Q: What does r2SCAN, static, by perturbation theory give for cation-ordered wurtzite Zn3WN4?
A: The static powder SHG coefficient is 11.50 pm/V and the largest static nonlinear optical coefficient d for parallel polarisations is 18.02 pm/V.

Q: What does r2SCAN, static, by perturbation theory give for VO2(OH) in Cc?
A: The static powder SHG coefficient is 25.59 pm/V and the maximum static nonlinear optical coefficient d over all directions for parallel polarisations is 35.76 pm/V.

Q: What does r2SCAN, static, by perturbation theory give for VWO5(OH) in P1?
A: The static powder SHG coefficient is 31.28 pm/V and the maximum static nonlinear optical coefficient d over all directions for parallel polarisations is 51.74 pm/V.

Task: estimate the r2SCAN, static, by perturbation theory result for chalcopyrite LiAlTe2.
Answer: static powder SHG coefficient 16.11 pm/V and maximum static nonlinear optical coefficient d over all directions for parallel polarisations 22.01 pm/V

Q: What does r2SCAN, static, by perturbation theory give for LiNbMoO6 in R3?
A: The static powder SHG coefficient is 22.89 pm/V and the maximum static nonlinear optical coefficient d over all directions for parallel polarisations is 29.87 pm/V.

Task: estimate the r2SCAN, static, by perturbation theory result for orthorhombic KH2AsO4.
Answer: static powder SHG coefficient 0.39 pm/V and maximum static nonlinear optical coefficient d over all directions for parallel polarisations 0.68 pm/V

Q: What does r2SCAN, static, by perturbation theory give for NaCdSb3O6 in P3?
A: The static powder SHG coefficient is 19.39 pm/V and the maximum static nonlinear optical coefficient d over all directions for parallel polarisations is 28.57 pm/V.

Q: What does r2SCAN, static, by perturbation theory give for SrSiP2 in I-42d?
A: The static powder SHG coefficient is 22.53 pm/V and the largest static nonlinear optical coefficient d for parallel polarisations is 30.78 pm/V.